DFT results

[PBE] strontium sulfide, (110) thin film, ca. 8 Å thick, outermost strontium exchanged for calcium: VBM depth below vacuum = 4.64 eV
[HSE06] SnO (space group Pmn21), sheet, 2 layers: VBM depth below vacuum = 5.76 eV; vs experimental value: SnO (P4/nmm): ionisation energy = 4.65 eV (film, p-type, measured in air, photoelectron spectroscopy in air)